Simulation summary

PdPtTe10 (space group #2) was studied in r2SCAN meta-GGA, where its density equals 7.397 g cm⁻³, its mean nearest-neighbor separation equals 2.809 Å, its unit-cell parameter a equals 6.660 Å, its cell length b equals 7.386 Å, its length of lattice vector c equals 8.243 Å and its average bond length from Pt to its 6 closest atoms equals 2.740 Å.
Within OFR2, Ta4NbN5 (space group P-6m2) is found to have a theoretical band gap of 0.00 eV.
Within DFT (PBEsol), GaAlAsSb (space group P3m1) is found to have a formation enthalpy of -0.21 eV per atom.
SrPdGa3 (space group #107) was studied in DFT (PBEsol), where its DOS near E_F (about ±0.2 eV) equals 0.421 states/eV per atom, its Hill shear modulus equals 30.96 GPa, its VRH Young's modulus equals 81.26 GPa, its C11 equals 114.9 GPa, its C12 equals 30.76 GPa and its C13 equals 62.65 GPa.
Ga2AlNP2 (space group #44) was studied in r2SCAN meta-GGA, where its lowest zone-center optical phonon frequency (negative if imaginary) equals 93.36 cm⁻¹, its average lattice thermal conductivity at 300 K equals 31.07 W/m-K and its average lattice thermal conductivity of the isotopically pure crystal at 300 K equals 31.83 W/m-K.
Within DFT (PBEsol), LiSb3O4Br2 (space group #38) is found to have a theoretical band gap of 1.60 eV.
Within DFT-LDA, HfZrNbTe6 (space group P3m1) is found to have a volume of 26.5 Å3/atom.
ordered In0.25Al0.75S (space group #186) was studied in rVV10, where its bulk modulus B equals 35 GPa.
CoAuNi (space group I4mm) was studied in r2SCAN meta-GGA, where its volume equals 13.1 Å3/atom.
Within SCAN, MgPbSn2Te4 (space group #10) ((001) biaxial strain, ε = +4.5%) is found to have a strain-induced change in total energy of 24.18 meV per atom and a ⟨σ_∥⟩ (tension positive) of 2.649 GPa.
Within DFT (PBEsol), Nb2RuAg (space group P4/mmm) is found to have a C13 of 173.0 GPa, a C33 of 319.1 GPa, a C44 of 119.5 GPa, a Poisson's ratio ν_H in the Hill approximation of 0.331, a polycrystalline longitudinal sound velocity of 5.589 km s⁻¹ and a shear sound speed (polycrystalline) of 2.807 km s⁻¹.
Within r2SCAN meta-GGA, ordered Sc0.25Al0.75N (space group #156) ((0001) biaxial strain, ε = -1%) is found to have a strain-induced change in total energy of 2.843 meV per atom and a ⟨σ_∥⟩ (tension positive) of -3.885 GPa.
Mg4SiGeO8 (space group P3m1) was studied in r2SCAN-L, where its harmonic mean of the directional hole effective masses equals 3.643 m_e and its enthalpy of mixing ΔH_mix from the P-3m1 end members Mg2SiO4 and Mg2GeO4 equals 1.313 meV per atom.
SrZnGa2O5 (space group #5) was studied in optB88-vdW, where its volume equals 13.1 Å3/atom.
AuMg4 (space group #139) was studied in HSEsol (remark: doubtful: it relaxed to a cell whose proportions differ from the given one's by over 8%; without LO-TO splitting), where its highest Γ-point phonon frequency equals 293 cm⁻¹.
Within r2SCAN meta-GGA, Sc4N2O3 (space group #12) is found to have a theoretical band gap of 2.28 eV.
Within HSE06+BSE, LaBiAl2O6 (space group #146) is found to have a refractive index at λ = 589 nm from the Bethe–Salpeter equation of 2.395.
MgCu3B (space group #194) was studied in DFT (PBEsol), where its bulk modulus B equals 131 GPa.
CoIr3Pt8 (space group #12) was studied in MACE-MPA-0 (machine-learned potential), where its volume equals 15.0 Å3/atom.
ordered Si0.5Sn0.25Ge0.25 (space group #9) (uniaxial strain ε = +1% along [001]) was studied in HSE06 hybrid DFT, where its lowest zone-center optical phonon frequency (negative if imaginary) equals 80.38 cm⁻¹.
BaHfSb2O8 (space group #12) was studied in r2SCAN meta-GGA, where its theoretical minimum direct band gap equals 3.264 eV.
Ga3AlAsBi3 (space group Pmm2) was studied in PET-OMat-S (machine-learned potential), where its formation enthalpy equals -0.03 eV per atom.
Within LAK, Ag2LaSi2 (space group #123) is found to have a DOS near E_F (about ±0.2 eV) of 0.402 states/eV per atom.
Within HISS, PtSBr2 (space group #11) ((100) plane strained biaxially by +2%, remaining dimensions unchanged) is found to have a theoretical minimum direct band gap of 2.660 eV.